Simulation summary

Crystal  Space group  Method  K0 [GPa]
K3In2Cl5  I4/mmm  PBEsol  20
LaZr3N4  Cmmm  MACE-MPA-0 (machine-learned potential)  198
C₂PTi₄Zn  P6̄m2, hexagonal  PBEsol  152
KCaBiI6  P312  MACE-MPA-0 (machine-learned potential)  8
CuIn₃Ni₂  P3̄m1, trigonal  PET-OMat-S (machine-learned potential)  102
CoRuW  Imm2, orthorhombic  PBEsol  285
CMoTi  P31m, trigonal  PBEsol  256
CaLa₂OPt  P4/mmm, tetragonal  PBEsol  83
stannite Ag₂CdGeSe₄  -  PET-MAD-S 1.6+D3(BJ) (machine-learned potential)  52
BaPbS2  Pm  PBEsol  38
AlBIn₂P₂Sb₂  P1, triclinic  PET-OMat-S (machine-learned potential)  63
CuIr₂Y₂  Immm, orthorhombic  PBEsol  137
Cd4MgSe2Te3  Imm2  PBEsol  44
Ag₂Rh₃Zn  P4/mmm, tetragonal  PBEsol  185
ordered Ge₀.₇₅Si₀.₂₅O₂  C2/m, monoclinic  PBEsol  245
SrPbCdO2ICl  Cm  MACE-MPA-0 (machine-learned potential)  30